When a C atom (in C4H12NOSi; bonded to 3 H and Si) of the adsorbed product of the step O-SiMe2(NMe2)* + N2O → O-SiMe(NMe2)(OMe)* + N2 (earlier: SiMe2(NMe2)2 binds at O-H and loses NMe2 as HNMe2) on SiO2(101) (α-cristobalite, single SiOH: 4.9 nm⁻²) (coverage 0.61 × 10¹⁴ cm⁻²) is calculated with r²SCAN on r²SCAN+rVV10 geometries (remark: the product may have lower forms), the C Bader charge (ground state) is -0.75 e, the Q_Bader of C (final state, incl. core-hole charge) is -1.42 e and the core-hole-induced increase in the adsorbate's Bader electron count (overestimates CT) is 0.09.
We ran r²SCAN on r²SCAN+rVV10 geometries on a C atom (in C5H9N2, which has no bond to the surface; bonded to 3 H and N; one of 2 alike) of reacted 1,3-dimethylimidazol-2-ylidene (turned into C5H9N2 (with H from the slab, with no bond to the surface)) on H-terminated Si0.5Ge0.5(100)-(2×1) (one H per dimer atom) (coverage 0.82 × 10¹⁴ cm⁻²) (remark: one random arrangement of the alloy; other products may be lower) and found that its C Bader charge (ground state) is 0.38 e, its Q_Bader of C (final state, incl. core-hole charge) is -0.76 e, its core-hole-induced increase in the adsorbate's Bader electron count (overestimates CT) is 0.24 and its spread of the C 1s initial-state shifts across like atoms (highest minus lowest) is 0.12 eV.
When a C atom (in CH3Zn; bonded to 3 H and Zn) of reacted ZnMe2 (split into CH3Zn (on Ru) and CH3 (on Ru)) on clean Ru(0001) surface (coverage 0.99 × 10¹⁴ cm⁻²) is calculated with r²SCAN on r²SCAN+rVV10 geometries (remark: other products may be lower; a charge-transfer final state, so the main line may lie higher), the Q_Bader of C (final state, incl. core-hole charge) is -1.17 e and the core-hole-induced increase in the adsorbate's Bader electron count (overestimates CT) is 0.65.
We ran r²SCAN on r²SCAN+rVV10 geometries on a C atom (in C6H5CoO; bonded to H, 2 C and Co; one of 5 alike) of the adsorbed product of the step CoCp(CO)2 → Co(C5H5)(CO)* + CO* on clean Mo(110) surface (coverage 0.89 × 10¹⁴ cm⁻²) (remark: the product may have lower forms) and found that its C Bader charge (ground state) is -0.06 e, its Q_Bader of C (final state, incl. core-hole charge) is -1.23 e, its core-hole-induced increase in the adsorbate's Bader electron count (overestimates CT) is 0.80 and its spread of the C 1s initial-state shifts across like atoms (highest minus lowest) is 0.24 eV.
We ran DFT-r2SCAN on F on C's site next to P on Si's site in 4H-SiC [P63mc] (4H polytype, charge +2, on the C site with 4 Si at 1.89 Å and the Si site with 4 C at 1.89 to 1.90 Å, atom: C with 1 P at 1.87 Å and 3 Si at 1.90 to 1.91 Å, 1.9 Å from the defect) and found that its net Bader charge on C in the ground state is -2.42 e and its shift in the QTAIM atomic charge of C from its value in the defect-free crystal is 0.31 e.
When a C atom (in C5CrO5; bonded to Cr, and to 2 Ni and 2 Al of the surface) of reacted Cr(CO)6 (split into C5CrO5 (on Al and Ni) and CO (on Ni)) on bare NiAl(110) (coverage 1.08 per nm²) is calculated with r²SCAN on r²SCAN+rVV10 geometries (remark: other products may be lower), the C Bader charge (ground state) is -1.68 e, the Q_Bader of C (final state, incl. core-hole charge) is -1.74 e and the core-hole-induced increase in the adsorbate's Bader electron count (overestimates CT) is 1.05.
We ran r²SCAN on r²SCAN+rVV10 geometries on a C atom (bonded to H and 2 C) of intact adsorbed acetylacetone (enol) on clean Si(100)-p(2×2) with buckled dimers (coverage 0.85 × 10¹⁴ cm⁻²) (remark: at best metastable, as a reacted form is lower) and found that its C Bader charge (ground state) is 0.13 e, its Q_Bader of C (final state, incl. core-hole charge) is -1.22 e and its core-hole-induced increase in the adsorbate's Bader electron count (overestimates CT) is 0.26.
We ran r²SCAN on r²SCAN+rVV10 geometries on a C atom (in C4H12NSi; bonded to 3 H and Si; one of 2 alike) of the adsorbed product of the step SiMe2(NMe2)2 → SiMe2(NMe2)* + NMe2* on clean (100) surface of TiN (coverage 0.86 × 10¹⁴ cm⁻²) (remark: the product may have lower forms; the hole is probably overscreened in this small cell) and found that its Q_Bader of C (final state, incl. core-hole charge) is -1.35 e and its core-hole-induced increase in the adsorbate's Bader electron count (overestimates CT) is 0.63.